tetragonal lanthanum molybdenum oxide La2MoO6 [#142], point defect Fe_Mo, 1/4 substitution by r2SCAN → cell spin magnetic moment 2.001 μ_B, maximum atom-resolved spin moment 1.405 μ_B
orthorhombic intermetallic TaMo5Pt10 [#71] by PET-OMAD-S (machine-learned potential) → mean atomic volume 15.1 Å^3/atom
D019 MoCo3, point defect Rh_Co, 1/18 substitution by r2SCAN → substitutional energy -0.38 eV
monoclinic scandium tin selenide Sc6SnSe5 [#12], point defect Ta_Sc (site 1 of 2), 1/24 substitution by optPBE-vdW (remark: doubtful: it includes the strain energy of another functional's geometry) → substitutional energy 3.60 eV
tetragonal ordered Mg0.625Zn0.375O [#139], point defect Al_Mg (site 2 of 2), 1/10 substitution by r2SCAN → substitutional energy 1.77 eV
orthorhombic titanium tungsten boride TiWB2 [#26] by PBEsol → formation energy from the elements -0.84 eV atom⁻¹
orthorhombic intermetallic HfZrBi [#62] by r2SCAN → near-Fermi-level density of states (DOS, window half-width ≈ 0.4 eV) 0.701 states/eV per atom
rhombohedral calcium manganese fluoride CaMnF6 [#148], point defect Mn_i (q = 0), 32-atom supercell, referenced to the pure elements by PBEsol → formation energy E_f -0.62 eV
trigonal vanadium hafnium niobium carbide VHfNbC3 [#156], (11-20) facet, thickness t = 9.4 Å by MACE-MPA-0 (machine-learned potential) → surface formation energy 2.47 J m-2
tetragonal intermetallic MgW4Ir5 [#123], (110) facet, thickness t = 7.9 Å by vdW-DF2 (remark: doubtful: it includes the strain energy of another functional's geometry) → surface formation energy 2.66 J m-2
rhombohedral CuAg3Ge4P4S4 [#160] by r2SCAN → mean atomic volume 20.8 Å^3/atom
tetragonal Cd2SnSiP4 [#82], (100) facet, thickness t = 14.4 Å by r²SCAN+SOC (remark: doubtful: it includes the strain energy of another functional's geometry) → surface formation energy 0.90 J m-2
tetragonal intermetallic ZrIn2Ga [#139], (100) facet, thickness t = 6.1 Å by HSE06 → near-Fermi-level density of states (DOS, window half-width ≈ 0.2 eV) 0.444 states/eV per atom
orthorhombic Ca4Ag2CN [#38] by r2SCAN → formation energy from the elements -0.27 eV atom⁻¹
orthorhombic Fr2MgSeS [#46] by SCAN (remark: doubtful: it includes the strain energy of another functional's geometry) → mixing energy relative to Fr2MgS2 and Fr2MgSe2 in the Ibam structure 3.400 meV/atom
tetragonal intermetallic PdNi2Al3 [#123], (110) facet, thickness t = 6.2 Å by r2SCAN → near-Fermi-level density of states (DOS, window half-width ≈ 0.2 eV) 0.444 states/eV per atom
orthorhombic intermetallic Ba6PdAg5 [#65], (010) facet, thickness t = 16.7 Å by HSE06 → workfunction 2.28 eV
tetragonal magnesium manganese telluride MgMn2Te4 [#141], point defect Mn_Mg (q = 0), 28 atoms per supercell by PBEsol+DMFT → largest long-lived d-shell local moment in the paramagnetic state 4.069 μ_B, maximum short-time (τ = 0) d-shell moment 4.150 μ_B
trigonal intermetallic Ca3LaZn8 [#143], point defect Va_Zn (q = 0) (site 1 of 4), 36-atom supercell, referenced to the pure elements by r2SCAN → formation energy E_f 1.60 eV
titanium niobium germanide Ti2NbGe6, film, in (001) orientation,, ~14 Å thick ({0001} of the parent hexagonal lattice) by HISS → calculated bandgap energy 0.00 eV
intermetallic LaAu2ZnAl, film, in (100) orientation,, approx. thickness 8 Å, Ga instead of the outermost Al by PBEsol → workfunction 3.77 eV
tetragonal cerium cobalt germanide CeCoGe [#129], (100) facet, thickness t = 6.1 Å by PBEsol → net spin moment 0.15 μB per atom
monoclinic Hf2Zr2S7Se [#8] by PET-OMAD-S+D3(BJ) (machine-learned potential) → lowest zone-centre optic mode frequency (negative when imaginary) 52.14 cm⁻¹
monoclinic magnesium cadmium mercury telluride Mg3Cd2HgTe6 [#8], point defect Va_Cd (q = 0) (site 1 of 2), 36-atom supercell, referenced to the pure elements by AM05 (remark: doubtful: it includes the strain energy of another functional's geometry) → formation energy E_f 2.78 eV
orthorhombic vanadium tungsten silicide VW2Si6 [#21], (001) facet, thickness t = 6.4 Å by r2SCAN → mean nearest-neighbor separation 2.496 Å, height difference between the highest and lowest nuclei in the film 4.448 Å, shortest interatomic distance 2.427 Å
tetragonal intermetallic Zr4Ru [#87], (100) facet, thickness t = 11.7 Å by PBEsol → calculated bandgap energy 0.00 eV
orthorhombic gallium aluminum selenide GaAlSe3 [#36], nanosheet, 2L by LDA → ionisation energy 6.25 eV
rhombohedral Y8As4PSe3 [#166] by MVS → near-Fermi-level density of states (DOS, window half-width ≈ 0.4 eV) 0.275 states/eV per atom
cubic yttrium aluminum nitride Y6Al2N [#225] by PET-MAD-S 1.6 (machine-learned potential) → mean atomic volume 24.7 Å^3/atom
rhombohedral intermetallic Ag5Al3 [#160], point defect Si_Al (site 1 of 3), 1/12 substitution by LDA (remark: doubtful: it includes the strain energy of another functional's geometry) → substitutional energy 0.44 eV
KHBrI [Pm] by DSH → calculated largest gap near EF 6.514 eV, calculated HOMO-LUMO gap 6.514 eV
tetragonal scandium niobium silicide ScNb2Si2 [#127] by BEEF-vdW (remark: doubtful: it includes the strain energy of another functional's geometry) → formation energy from the elements -0.72 eV atom⁻¹